DFT results

| Crystal | Space group | System | Functional | Remark | Result |
|---|---|---|---|---|---|
| orthorhombic BC2N | P222_1, no. 17 | -2.4% (010) biaxial strain | DFT-PBEsol | - | strain energy per atom 22.05 meV per atom; ⟨σ_∥⟩ (tension positive) -25.82 GPa |
| rhombohedral Ga2NP | R3m, no. 160 | constrained to the Al2NP lattice | SCAN | - | mean density of states in a window of roughly ±0.2 eV centred on E_F 0.064 states/eV per atom |
| rhombohedral NaHF2 | R-3m, no. 166 | - | DFT-PBE | - | average ε_∞ 1.734 |
| MgZn7S8 | P3m1 | +1% biaxial strain in the (0001) plane | DFT-PBE | - | unit-cell parameter a 7.819 Å; c lattice constant 6.295 Å; mass per unit volume 3.679 g cm⁻³; average nearest-neighbor distance ⟨d_NN⟩ 2.371 Å; minimum first-shell coordination distance d_min of S 2.361 Å; longest S–X distance (X = first-shell neighbor) 2.459 Å |
| trigonal Mg2SiO4 | P-3m1, no. 164 | +3% biaxial (10-10) strain at constant perpendicular cell length | rigid-ion Morse (force field) | - | strain energy per atom 16.79 meV per atom; ⟨σ_∥⟩ (tension positive) 7.654 GPa |
| rhombohedral ScIn2AlO6 | R3, no. 146 | - | DFT-HSE06 | - | calculated electronic band gap 4.55 eV |
| orthorhombic Mo2NbGe6 | C222, no. 21 | - | DFT (LDA) | - | formation enthalpy -0.24 eV per atom |
| Ag2ZnC4N4S4 | C2/c | - | DFT-PBEsol | - | minimum first-shell coordination distance d_min of C 1.176 Å; longest C–X distance (X = first-shell neighbor) 1.178 Å |
| rhombohedral SiC | R-3m, no. 166 | -0.8% uniaxial deformation along [11-20] | MEAM (force field) | - | lowest optical-branch frequency at the BZ center (negative for an imaginary mode) 330.2 cm-1 |
| WC-type MoN | - | - | DFT (LDA) | - | mean density of states in a window of roughly ±0.2 eV centred on E_F 0.517 states/eV per atom; mean Fermi speed 6.524 10⁵ m/s; relative total energy (P63/mmc phase taken as zero) 93.49 meV per atom |
| orthorhombic SnGa2O4 | Ama2, no. 40 | +2.25% [001]/[100] shear strain | GFN1-xTB (tight binding) | doubtful: it relaxed to a cell whose proportions differ from the given one's by over 8% | strain energy per atom -18.24 meV per atom; shear stress τ 2.265 GPa |
| orthorhombic ordered W0.5Mo0.5 | Amm2, no. 38 | -1.5% uniaxial deformation along [010] | DFT (LDA) | - | mean density of states in a window of roughly ±0.2 eV centred on E_F 0.552 states/eV per atom |
| cubic NaMn4Co3O12 | Im-3, no. 204 | - | PBE+U | - | maximum spin magnetic moment on a single atom 3.580 Bohr magnetons |
| orthorhombic ordered FeS0.25Te0.75 | Pmm2, no. 25 | - | DFT-r2SCAN | - | mean density of states in a window of roughly ±0.2 eV centred on E_F 0.647 states/eV per atom; spin polarization around the Fermi energy 16.42 %; maximum spin magnetic moment on a single atom 2.612 Bohr magnetons |
| ordered Sb2S1.5Se0.5Te | - | two-dimensional structure, uniaxial ε = +2% along the shortest lattice translation | DFT-PBEsol | - | unit-cell parameter a 4.095 Å; b 6.903 Å; average nearest-neighbor distance ⟨d_NN⟩ 2.765 Å; out-of-plane distance between the outermost atoms 6.895 Å; minimum first-shell coordination distance d_min of Se 2.771 Å; longest Se–X distance (X = first-shell neighbor) 2.812 Å |
| Co2ZrSi2 | I4/mmm | -2.25% uniaxial strain along [110] | DFT (LDA) | - | lowest optical-branch frequency at the BZ center (negative for an imaginary mode) 174.7 cm-1 |